Simulation summary

Sc3RhAl3Sn2 [P-62m] / PET-OMat-S (machine-learned potential) / G_VRH 49.63 GPa / VRH-averaged elastic modulus E 124.5 GPa / C11 136.7 GPa / C12 56.82 GPa / C13 57.94 GPa / C33 142.9 GPa
Mn3ZnS2Te2 [R3m] / PET-OMat-S (machine-learned potential) (remark: not the ground state) / G_VRH 6.62 GPa / VRH-averaged elastic modulus E 18.82 GPa / C11 61.92 GPa / C12 32.36 GPa / C13 26.46 GPa / C33 67.59 GPa